CH3C(O)O* dissociation to CH2C(O)O* + H* at the (110) surface of molybdenum by optB88-vdW//rev-vdW-DF2 (remark: the same calculation in rev-vdW-DF2 missed its lab check) → activation barrier from the adsorbed reactant 0.75 eV
breakdown of CCHCHC(CH)CHC already adsorbed on ruthenium (0001) into CCHCHCCHC* and CH* by rev-vdW-DF2 (remark: this method missed its lab check) → activation barrier from the adsorbed reactant 0.61 eV